Relaxed structures from a DFT study of the reaction Al(N(CH3)2)3* → Al(N(CH3)2)2* + N(CH3)2* on Al-terminated θ-CuAl2(001) precovered with 8.2 Cl per nm²

They can include metastable forms and reference structures, such as a clean host or a free molecule. Learned potentials proposed many of the starting structures, and made any amorphous part.

A slab (Al80Cl15Cu30), relaxed in rev-vdW-DF2 with the first 60 atoms held:
125
Lattice="13.5152 0 0 0 13.5152 0 0 0 27.5" pbc="T T F"
Al 2.275 0.068 6
Al 5.474 0.428 6
Al 13.447 2.275 6
Al 3.131 2.635 6
Al 7.681 2.771 6
Al 10.88 3.131 6
Al 5.338 4.978 6
Al 8.537 5.338 6
Al 13.087 5.474 6
Al 2.771 5.834 6
Al 10.744 7.681 6
Al 0.428 8.041 6
Al 4.978 8.177 6
Al 8.177 8.537 6
Al 2.635 10.384 6
Al 5.834 10.744 6
Al 10.384 10.88 6
Al 0.068 11.24 6
Al 8.041 13.087 6
Al 11.24 13.447 6
Cu 0 0 7.218
Cu 9.461 1.352 7.218
Cu 5.406 2.703 7.218
Cu 1.352 4.055 7.218
Cu 10.812 5.406 7.218
Cu 6.758 6.758 7.218
Cu 2.703 8.109 7.218
Cu 12.164 9.461 7.218
Cu 8.109 10.812 7.218
Cu 4.055 12.164 7.218
Al 3.987 0.924 8.435
Al 7.186 1.284 8.435
Al 11.736 1.419 8.435
Al 1.419 1.779 8.435
Al 9.393 3.627 8.435
Al 12.591 3.987 8.435
Al 3.627 4.122 8.435
Al 6.826 4.482 8.435
Al 1.284 6.33 8.435
Al 4.482 6.69 8.435
Al 9.033 6.826 8.435
Al 12.232 7.186 8.435
Al 6.69 9.033 8.435
Al 9.889 9.393 8.435
Al 0.924 9.529 8.435
Al 4.122 9.889 8.435
Al 12.096 11.736 8.435
Al 1.779 12.096 8.435
Al 6.33 12.232 8.435
Al 9.529 12.591 8.435
Cu 0 0 9.653
Cu 9.461 1.352 9.653
Cu 5.406 2.703 9.653
Cu 1.352 4.055 9.653
Cu 10.812 5.406 9.653
Cu 6.758 6.758 9.653
Cu 2.703 8.109 9.653
Cu 12.164 9.461 9.653
Cu 8.109 10.812 9.653
Cu 4.055 12.164 9.653
Al 5.233 5 10.692
Al 0.415 8.034 10.714
Al 13.492 2.257 10.839
Al 7.677 2.818 10.774
Al 10.902 3.086 10.819
Al 8.515 5.276 10.787
Al 4.987 8.144 10.835
Al 2.563 10.399 10.842
Al 5.857 10.723 10.808
Al 10.401 10.941 10.807
Al 2.332 0.081 10.866
Al 5.46 0.409 10.873
Al 3.143 2.659 10.855
Al 13.091 5.54 10.869
Al 2.729 5.843 10.874
Al 10.758 7.689 10.922
Al 8.167 8.542 10.913
Al 0.06 11.271 10.932
Al 8.044 13.053 10.898
Al 11.281 0.033 11.035
Cu 5.381 2.707 12.047
Cu 6.729 6.701 12.038
Cu 9.401 1.392 12.11
Cu 1.424 4.1 12.133
Cu 2.712 8.036 12.102
Cu 12.151 9.496 12.146
Cu 0.141 0.051 12.211
Cu 10.774 5.32 12.159
Cu 8.141 10.764 12.214
Cu 4.117 12.119 12.16
Al 12.631 3.809 12.929
Al 4.198 9.751 12.937
Al 7.158 1.286 12.976
Al 6.61 4.513 13.022
Al 9.024 6.826 12.962
Al 1.588 1.895 13.238
Al 0.768 8.976 13.201
Al 12.059 11.958 13.23
Al 4.5 6.608 13.254
Al 12.222 7.129 13.319
Al 9.412 12.707 13.343
Al 4.104 0.881 13.375
Al 3.692 4.022 13.392
Al 1.413 6.261 13.403
Al 1.981 12.332 13.436
Al 9.921 3.309 13.533
Al 6.661 8.671 13.526
Al 10.159 10.03 13.515
Al 6.184 11.399 13.583
Al 12.407 1.435 14.209
Cl 7.973 4.096 14.803
Cl 1.305 10.432 14.833
Cl 6.003 0.749 14.852
Cl 8.439 7.799 14.928
Cl 5.152 7.542 15.238
Cl 2.859 13.174 15.349
Cl 0.695 2.244 15.419
Cl 11.671 6.637 15.361
Cl 12.356 12.983 15.391
Cl 8.924 13.107 15.408
Cl 3.909 3.388 15.475
Cl 1.803 6.214 15.526
Cl 10.753 2.543 15.555
Cl 10.671 10.034 15.607
Cl 6.133 10.998 15.712
